Computed values

TiN(111) surface with a full O monolayer at bulk-continuation N sites, one in three O present as O-H, reaction C5H13O3Si* + H2 → C5H14O3Si + H* at a full inhibitor layer of trimethoxy(propyl)silane (bound by Si(nPr)(OMe)3 + H* → SiC5H13O2* + CH4O; 1.8 per nm²), 1.62 nm² supercell, gas pressure 10 Pa
functional: transition-state theory on rev-vdW-DF2//r2SCAN+rVV10
remark: r2SCAN+rVV10 missed its lab check on layers' densities and losses
lg(r_net / s⁻¹) per site, competing pathways excluded, T = 150 °C: -26.7
lg(r_net / s⁻¹) per site, competing pathways excluded, T = 250 °C: -21.1
lg(r_net / s⁻¹) per site, competing pathways excluded, T = 350 °C: -17.3
lg(r_net / s⁻¹) per site, competing pathways excluded, T = 450 °C: -14.5

hydroxylated monoclinic HfO2(-111), with 2.3 terminal OH and 2.3 bridging OH per nm², reaction OH* + BuSH → SBu* + H2O (BuSH = butanethiol), 1.31 nm² cell, gas at 10 Pa
functional: transition-state theory on ωB97M-V//r2SCAN+rVV10
remark: r2SCAN+rVV10 missed its lab check on sticking probabilities; a lower path may exist; with estimated vibrations
lg(r_net / s⁻¹) per site, competing pathways excluded, T = 150 °C: 2.2
lg(r_net / s⁻¹) per site, competing pathways excluded, T = 250 °C: 2.6
lg(r_net / s⁻¹) per site, competing pathways excluded, T = 350 °C: 2.5
lg(r_net / s⁻¹) per site, competing pathways excluded, T = 450 °C: 2.4